DFT results

compound  space group  theory  energy at which direct absorption first reaches 1 per micrometre [eV]  calculated absorption onset relative to the band gap [eV]  energy at which direct absorption first reaches 10 per micrometre [eV]  589 nm absorption coefficient due to k-conserving transitions [per μm]  maximum theoretical PV efficiency for a 0.5-micrometer-thick absorber (direct absorption only) [%]
PuRb3Br6  P2_1/c, #14  r²SCAN+rVV10 shifted to the HSE06 gap  5.50  1.89  6.16  0.00  0.0
Zn2PbSrF8  I-4, #82  r²SCAN shifted to the HSE06 gap  6.56  0.01  6.69  0.00  0.0